Simulation summary

r²SCAN+rVV10 run on wurtzite-structure AlN with an overall cation-site In fraction of 16.7% and the dopants placed only in every other basal plane, no applied stress or strain, modeled with an Al₄₀In₈N₄₈ cell (remark: not checked against measurements) finished: unit-cell parameter a = 3.171 Å, c-axis length = 5.112 Å
r²SCAN+rVV10 run on atomic F adsorbed on bare C54-TiSi2(001), coverage of 0.64 nm⁻² (remark: the thin slab distorts; the surface is metastable, as it has a lower form) finished: energy cost of deforming the surface to its adsorbed geometry = 0.27 eV, interaction energy between the deformed adsorbate and the deformed surface = -5.96 eV, adsorption energy contribution from nonlocal vdW correlation = -0.05 eV, zero-point vibrational energy difference upon adsorption = 0.05 eV, maximum harmonic frequency of the adsorbate = 654 cm-1
r²SCAN+rVV10 run on bare ruthenium(0001), inhibitor layer of iodoethane (bound by EtI → C2H4* + I* + ½ H2), 1.57 nm² supercell, coverage of 0.6 molecules/nm² (remark: the first product reacted further) finished: θ_vdW = 0.20, diameter of the largest gap in the layer = 9.2 Å, average height of each molecule's highest atom above the surface = 2.6 Å
DD-PBE0 run on self-trapped hole center in a-Ga₂O₃ (peroxide configuration, q = +2), on atoms within a few Å of an O site at the top of the valence band, originally bonded to Ga at 1.76 Å, Ga at 1.83 Å (remark: a learned potential made the glass; not checked against measurements, and a related check on crystals missed; one site in one model) finished: Ec − ε(2+/0) = 2.76 eV, ε(2+/0) − Ev = 1.97 eV
ωB97M-V//ωB97X-D3(BJ) run on gaseous RhBr(CO)2, name: bromodicarbonylrhodium (remark: not checked against measurements) finished: vertical ionization energy = 9.37 eV, AIE = 9.04 eV, vertical electron affinity (VEA) = 1.76 eV, electron affinity (adiabatic) = 2.25 eV, first VDE of the corresponding monoanion = 2.78 eV
rev-vdW-DF2//r²SCAN+rVV10 run on amorphous Al2O3 with 7.2 OH per nm², reaction O-H* + MoCl5 → O-MoCl4* + HCl at a full inhibitor layer of pivalic acid (bound by tBuCOOH + OH* → C5H9O2* + H2O; 3.6 per nm²), less one molecule per cell,, 1.11 nm² cell (remark: not checked against measurements; one patch of a glass that a learned potential made; the slab has a lower form) finished: reaction energy from the separated reactants to the separated products = 0.33 eV
HSE06+D3(BJ)//r²SCAN+rVV10 run on Rh_6/GaN(10-10) (clean surface), no reaction with the surface (remark: the same calculation in r2SCAN+rVV10 missed its lab check; a larger cell may hold a lower, longer shape; the flat form isn't level) finished: energy of the heaped or upright form less the flat-lying form = 0.24 eV
scalar-relativistic ωB97M-V run on an isolated pair of neutral H and Pd atoms, lowest electronic state found, head-on collision, by centre-of-mass energy (remark: not checked against measurements) finished: distance of closest approach r0 at E = 1000 eV = 0.1923 Å, distance of closest approach r0 at E = 3000 eV = 0.1032 Å
HSE06 on r²SCAN+rVV10 geometries run on Pca2₁ ZrO₂ with 6.25% Al on cation sites, compensated by vacancies on 1.56% of O sites, (001) film under 0% biaxial strain, one quasirandom Zr₃₀Al₂O₆₃ supercell, lowest of the unconstrained polarization-reversal paths found, 32 f.u. reversed finished: calculated bandgap energy (at the transition state) = 5.07 eV
r²SCAN ΔSCF on r²SCAN+rVV10 geometries run on hydroxylated (-111) surface of monoclinic HfO₂ with 2.3 terminal and 2.3 bridging OH groups per nm², N atom (in C10H24MoN3; bonded to C and Mo, and to Hf of the surface) of the adsorbed product of the step O-H* + Mo(NtBu)2(NMe2)2 → O-Mo(NtBu)2(NMe2)* + HNMe2, surface coverage 0.76 nm⁻² (remark: its lab check passed, but had no case like this; the product may have lower forms) finished: N 1s binding energy (referenced to the vacuum level of the adsorbate-free surface, calibrated to one measured line) = 401.91 eV
GGA-PBEsol run on anti-post-perovskite V₃PN, r2SCAN cell and atomic positions, with b > c > a finished: ballistic-limit conductance per cross-sectional area, current crossing the (111) plane = 0.767 ×10¹⁵ S/m²
HSE06 (partly with r²SCAN force constants) + T-matrix and Boltzmann transport run on 3C-silicon carbide (space group F-43m), Te on the C site, 1 × 10²⁰ cm⁻³ defects in the +1 charge state, 1 unpaired electron each, excluding scattering by free carriers (remark: the same calculation in r2SCAN missed its lab check on dopants that give free carriers; the defect's scattering is probably a little low; leaves out scattering by the defect's spin or reorientation; may not be converged in the phonon mesh) finished: κph at 300 K for a 20 nm phonon-boundary scattering length = 29.5 W/mK, κph at 300 K for a 100 nm phonon-boundary scattering length = 62.3 W/mK, κph at 300 K for a 1000 nm phonon-boundary scattering length = 95.8 W/mK
scalar-relativistic Hartree-Fock run on Zn + Nb system (two neutral atoms in free space), lowest state found, impact parameter b = 0, vs. Ecm (remark: not checked against measurements) finished: distance of closest approach r0 at E = 1000 eV = 0.609 Å, distance of closest approach r0 at E = 3000 eV = 0.4301 Å
rev-vdW-DF2 run on AlH3(N(CH3)3) adsorbed on Al-terminated RuAl(100) precovered with 22.3 Ru per nm², in-plane cell area 1.07 nm² (remark: a bond is so stretched that an adsorbate may be little more than its pieces; the program warned about an electronic state; a pose with a barely broken bond is lower; an adsorbed state may be short-lived; it may split as it lands; the layer is metastable) finished: adsorbate net charge from Bader charge analysis = 0.91 e, work function change upon adsorption, ΔΦ = -1.73 eV, maximum harmonic vibrational wavenumber of the adsorbate = 3047 cm-1
r²SCAN+rVV10 run on a bilayer of α-In2Se3 (fourfold side down) on α-In2Se3 (fourfold side up) sliding from AcBbA BcCaB to AcBbA CaAbC stacking, at -1% biaxial strain, sites lettered from the bottom, anions in capitals (remark: not checked against measurements) finished: magnitude of the electrostatic potential step across a lone α-In2Se3 layer on this lattice = 1.379 V, 2D stiffness coefficient C11 of a single layer = 80.3 N/m, 2D stiffness coefficient C12 of a single layer = 33.8 N/m
r²SCAN+rVV10 run on bare, unpassivated NiSi(010) (space group No. 62, Pnma setting, b shortest), F atom (bonded to Si of the surface) of reacted CF3 (split into CF2 (on Si) and F (on Si)), surface coverage 0.89 nm⁻² (remark: the thin slab distorts; the surface is metastable, as it has a lower form; other products may be lower) finished: fluorine–silicon bond distance to the surface = 1.61 Å, height along the surface normal, measured from the adsorbate-free slab's topmost heavy atom = 1.6 Å
ωB97M-V//r²SCAN+rVV10 with a CCSD(T) cluster correction run on Si(001)-(2×1):H, reaction Si2H6(g) + H* → SiH3* + SiH4(g) (exchange with a surface group; the molecule's Si atom gives one of its own H atoms to the leaving group, and takes the surface's) at a surface Si atom, A = 2.36 nm² per surface cell (remark: not checked against measurements) finished: activation barrier relative to the adsorbed state = 2.03 eV, saddle-point energy relative to the separated reactants = 1.55 eV, energy barrier of the reverse surface reaction, from adsorbed products = 2.08 eV, overall reaction barrier, maximum energy rise from any state to a subsequent state, including product desorption = 2.03 eV
harmonic transition-state theory on r²SCAN+rVV10//rev-vdW-DF2 run on reaction IrCp(CO)2* → IrCp(CO)* + CO* on Ir(211) (remark: the same calculation in rev-vdW-DF2 missed its lab check on barriers; a pose with a barely broken bond is lower; it probably has a faster way to split) finished: log10 of the forward rate constant in s⁻¹ at 200 °C = 12.5, log10 of the forward rate constant in s⁻¹ at 300 °C = 12.6, log10 of the forward rate constant in s⁻¹ at 400 °C = 12.7
LDA run on a (100) superlattice of rutile TiO2 and SnO2, 2 and 2 cation planes in turn, stress-free, space group Pc, the ideal rutile cell's axes (remark: the same calculation in r2SCAN+rVV10 missed its lab check; the cell is polar, so this may be a frozen ferroelectric's response; undoped rutile TiO2 comes out much too soft) finished: frequency of the soft mode polarized along a = 223 cm-1, polar soft-mode frequency ωSM along b = 212 cm-1, polar soft-mode frequency ωSM along c = 105 cm-1, ratio of the soft-mode dielectric strength to the ionic permittivity along a = 0.24, soft-mode fraction of the ionic dielectric tensor component ε_ion,bb = 0.28, soft-mode fraction of the ionic dielectric constant along c = 0.44
HSE06-D3(BJ)//r²SCAN+rVV10 with a ωB97M-V cluster correction run on amorphous Si₃N₄ with NH₂ and NH surface densities of 4.3 and 4.3 nm⁻², etch step (*N)3Si(NH2) + HF(g) + H2O(g) → (*N)2SiF(NH2) + *NH + H2O(g) (HF breaking the Si-N back bond, with H2O as the proton's relay), at the Si atom initially coordinated to four N atoms at 1.72, 1.75, 1.77 and 1.77 Å, breaking the 1.77 Å bond, 1.16 nm² supercell (remark: not checked against measurements; its edge-sharing tetrahedra may be unusually reactive; one patch of a glass that a learned potential made; one site of one small amorphous model; the surface is metastable, as it has a lower form) finished: reaction energy from separated reactants to separated products = -1.15 eV, reaction energy from separated reactants to adsorbed products = -1.56 eV, desorption energy of the gas-phase product = 0.41 eV
PBE0-D3(BJ)//ωB97X-D3(BJ) run on gas-phase dissociative electron attachment e⁻ + As(iPr)Cl2 → As(iPr)Cl⁻ + Cl (remark: not checked against measurements) finished: thermochemical threshold Eth(0 K) = 2.11 eV
r²SCAN run on tetragonal (P42/nmc) phase of Hf₀.₅Zr₀.₅O₂ doped with In on 12.5% of cation sites, with 3.12% of the O sites vacant for charge compensation, zero pressure, one Hf₁₄Zr₁₄In₄O₆₂ SQS (remark: not checked against measurements; the tetragonal cell has distorted in this method) finished: shortest pseudocubic lattice parameter = 5.097 Å, middle pseudocubic lattice parameter = 5.120 Å, longest cell edge in the pseudocubic setting = 5.192 Å
B2GP-PLYP-D3(BJ)//ωB97X-D3(BJ) run on gas-phase dissociative electron attachment e⁻ + Hdmamp → CH2NMe2⁻ + (CH3)2COH, parent molecule: 1-dimethylamino-2-methyl-2-propanol (remark: not checked against measurements) finished: thermochemical threshold Eth(0 K) = 3.50 eV
transition-state theory on HSE06-D3(BJ)//r²SCAN+rVV10 (no better than guessing on published processes) run on Si0.5Ge0.5(100)-(2×1), with one Cl on each dimer atom versus amorphous SiO2 with 4.1 OH per nm², initial uptake of SiHCl3 with no inhibitor, precursor at 10 Pa (remark: r2SCAN+rVV10 missed its lab check on sticking probabilities; first steps on ideal surfaces, not a film's selectivity; one patch of a glass that a learned potential made; the limits are for a further step that takes 1 s or no time; the slab has a lower form; this approach missed its lab check on selectivity; uptake on Cl-terminated SiGe may be too low) finished: log10[r_uptake(Cl-terminated SiGe)/r_uptake(SiO₂)] at 400 °C (lower bound) = -19.5, log10[r_uptake(Cl-terminated SiGe)/r_uptake(SiO₂)] at 500 °C (lower bound) = -18.5, log10[r_uptake(Cl-terminated SiGe)/r_uptake(SiO₂)] at 600 °C (lower bound) = -17.7, upper limit of log10 S at 400 °C (S = uptake rate on Cl-terminated SiGe divided by that on SiO₂) = -8.1, upper limit of log10 S at 500 °C (S = uptake rate on Cl-terminated SiGe divided by that on SiO₂) = -6.9, upper limit of log10 S at 600 °C (S = uptake rate on Cl-terminated SiGe divided by that on SiO₂) = -5.9